Computed values

formula & space group & theory & E_form [eV atom⁻¹] \\
\hline
ThPb & Pm-3m & PBEsol+SOC & -0.3 \\